Simulation summary

compound; symmetry; system; method; remark; result
zirconium tantalum carbide ZrTa₂C; Cmmm; -; r2SCAN; -; ΔEf -0.51 eV per atom
Er-Pd-Bi compound ErPdBi; F-43m; -; MS-B86bl; -; ΔEf -1.03 eV per atom
Zr₂IClBr₄; Cm; Cm-ordered, unlike-pair fraction 33%; vdW-DF-cx; doubtful: it includes the strain energy of another functional's geometry; energy relative to the ordered Amm2 structure 1.763 meV per atom
Nb-Pt compound NbPt; Pnma; -; PBEsol; -; ΘD (elastic) 290.6 K